Calculated properties

1. A15 IrTi3: BLYP spin magnetic moment μS on the titanium atom 0.00 μ_B